Computed values

[r2SCAN on HSE06 geometries] wurtzite aluminum nitride, Y_Al–N_i, charge +2, spin 1/2, about C1 symmetry, nucleus: N with 4 Al at 1.82 to 1.91 Å, 3.33 Å from the atom with the most spin: quadrupole coupling eQVzz/h of ¹⁴N = -0.42 MHz, net spin on the atom (in its Voronoi cell) = 0.030 electrons
[DD-PBE0 on HSE06 geometries] boron nitride (BN) in #216, Mg_B–H_i, charge -1, spin 1/2, about C3v symmetry, nucleus: N with 4 B at 1.56 to 1.59 Å, 3.14 Å from the atom with the most spin, mean of 3 alike (remark: this charge is never the stable one; the sign means little, as η is near 1): quadrupole coupling eQVzz/h of ¹⁴N = 0.14 MHz